Calculated properties

crystal & symmetry & method & remark & B/G & longitudinal acoustic velocity [km s⁻¹] & speed of sound (transverse waves) [km s⁻¹] & average elastic wave velocity v_m [km s⁻¹] & Debye temp. [K] & κ_ph,min [W m⁻¹ K⁻¹] \\
\hline
As1 Bi1 Cu2 O6 & Pnma & r2SCAN meta-GGA & - & 2.22 & 4.33 & 2.29 & 2.56 & 330 & 0.92 \\
Ag1 Bi2 F1 Se3 & P21/m & r2SCAN meta-GGA & - & 3.76 & 3.25 & 1.44 & 1.63 & 166 & 0.40 \\
Ga1 La1 Zn1 & P63mc & r2SCAN meta-GGA & metallic, and in good metals electrons carry most of the heat & 1.51 & 4.35 & 2.58 & 2.85 & 298 & 0.65 \\
ordered SrSe0.25S0.75 & C2/m & r²SCAN+rVV10 & - & 1.51 & 5.02 & 2.98 & 3.30 & 324 & 0.66 \\
C16H16N2O10Zn & P1 & r²SCAN+rVV10 & - & 2.93 & 4.50 & 2.18 & 2.45 & 349 & 1.1 \\
Ba2SnS4 & P21/c & r²SCAN+rVV10 & - & 2.76 & 3.64 & 1.80 & 2.02 & 197 & 0.43 \\
TiVZn6 & P4/mmm & r2SCAN meta-GGA & metallic, and in good metals electrons carry most of the heat & 1.95 & 5.02 & 2.77 & 3.09 & 379 & 1.0 \\
Ni1 O6 Ru1 Sr1 & C2 & r²SCAN+U & - & 2.72 & 5.71 & 2.83 & 3.18 & 404 & 1.1 \\
SbO2F & Cc & r2SCAN meta-GGA & - & 1.09 & 5.35 & 3.44 & 3.77 & 483 & 1.3 \\
S1 Se2 Sn3 & Immm & r²SCAN+rVV10 & metallic, and in good metals electrons carry most of the heat & 1.78 & 4.15 & 2.35 & 2.61 & 263 & 0.56 \\
As1 P3 & Pm & r²SCAN+rVV10 & - & 1.55 & 4.35 & 2.56 & 2.84 & 306 & 0.69 \\
Os1 S1 Sb1 & P21/c & r2SCAN meta-GGA & - & 1.47 & 5.46 & 3.26 & 3.61 & 405 & 0.95 \\